First-principles data

| crystal | symmetry | theory | result |
|---|---|---|---|
| tetragonal ZnEuCl4 | I41/a | r2SCAN+rVV10 | nearest neighbours (Zn–Cl) 2.28 Å; nearest neighbours (Eu–Cl) 2.93 Å |
| Ti4Mn3Co | P4/mmm | r²SCAN | nearest neighbours (Ti–Mn) 2.56 Å; nearest neighbours (Ti–Co) 2.59 Å |